Simulation summary

Task: estimate the r2SCAN+rVV10 result for a Pca2_1 HfO₂ (101) slab in vacuum (3 cation layers) (polar axis c, bare, faces named by its polarization as cut) (remark: not checked against measurements; the film left that phase as it relaxed, and what it became depends on the search).
Answer: mean cation Bader charge in cation layer 1 (counted from the polarization's positive face) 2.57 e, mean cation Bader charge in cation layer 2 (counted from the polarization's positive face) 2.62 e and mean cation Bader charge in cation layer 3 (counted from the polarization's positive face) 2.57 e

Task: estimate the r2SCAN+rVV10 result for a Pca2_1 ZrO₂ (001) slab in vacuum (6 cation layers) (polar axis c, at +3% biaxial strain, with 1 × (OH⁻ added on the positive face and H⁺ added on the negative face) per 28 Å² cell) (remark: not checked against measurements).
Answer: mean cation Bader charge in cation layer 1 (counted from the polarization's positive face) 2.64 e, mean cation Bader charge in cation layer 2 (counted from the polarization's positive face) 2.68 e, mean cation Bader charge in cation layer 3 (counted from the polarization's positive face) 2.68 e, mean cation Bader charge in cation layer 4 (counted from the polarization's positive face) 2.68 e, mean cation Bader charge in cation layer 5 (counted from the polarization's positive face) 2.67 e and mean cation Bader charge in cation layer 6 (counted from the polarization's positive face) 2.63 e

Q: What does r2SCAN+rVV10 give for a Pca2_1 Hf₀.₅Zr₀.₅O₂ (001) slab in vacuum (3 cation layers) (polar axis c, Hf and Zr in alternate planes, 1×2 cell, with 1 × (O²⁻ added on the positive face and O²⁻ taken off on the negative face) per 53 Å² cell, faces named by its polarization as cut) (remark: not checked against measurements; the film left that phase as it relaxed, and what it became depends on the search)?
A: The mean cation Bader charge in cation layer 1 (counted from the polarization's positive face) is 2.59 e, the mean cation Bader charge in cation layer 2 (counted from the polarization's positive face) is 2.65 e and the mean cation Bader charge in cation layer 3 (counted from the polarization's positive face) is 2.59 e.